r2SCAN predicts that ScCoIr in No. 74 has a field gradient Vzz (Ir) of -30.8 ×10²¹ V/m², a field gradient's asymmetry (Ir) of 0.20, a quadrupole coupling size (Ir) of 607 MHz and a highest NQR line (Ir) of 306 MHz.
r2SCAN predicts that Li4SnOsO6 in No. 5 has an effective density of valence states at 300 K of 8e+20 per cm³, a distance to the next valence band of its spin of 0.00 eV and a distance to the valence top of the other spin of 0.45 eV.
r2SCAN + spin-orbit coupling predicts that MnPt5 in No. 189 has a magnetic anisotropy constant of -3.99 MJ/m³ and a magnetic anisotropy energy of -2.3 meV per magnetic atom.
r2SCAN + spin-orbit coupling predicts that Co2FeSi in No. 123 has an orbital moments (spins along c, Co) of 0.040 μB, an orbital moments (spins along c, Fe) of 0.051 μB, an orbital moments (spins along a, Co) of 0.040 μB and an orbital moments (spins along a, Fe) of 0.047 μB.
r2SCAN+rVV10 gives Hg3HfTe2F6 in No. 164 a field gradient Vzz (Hg) of -63.7 ×10²¹ V/m², a field gradient's asymmetry (Hg) of 0.25, a quadrupole coupling size (Hg) of 597 MHz, a highest NQR line (Hg) of 301 MHz and a field gradient Vzz (Hf) of 8.64 ×10²¹ V/m².
r2SCAN predicts that the Mössbauer signal from 193Ir nuclei in Rh2RuIrSe8 in No. 10 has a quadrupole splitting (Ir) of -1.71 mm/s, a field gradient Vzz (Ir) of -10.9 ×10²¹ V/m² and a field gradient's asymmetry (Ir) of 0.34.
Experimentally, the interface of GaAs with CuBr has a valence band offset of 0.85 eV (GaAs's edge is the higher, photoemission). HSE06 predicts that F-43m CuBr(100) with a F-43m GaAs(100) overlayer, fit 2 (remark: not checked against measurements) has a valence offset (film less substrate) of -0.22 eV.
r2SCAN shifted to the HSE06 gap + spin-orbit coupling predicts that Cs2PtPo2 in Immm has a direct absorption at 589 nm of 17 per μm.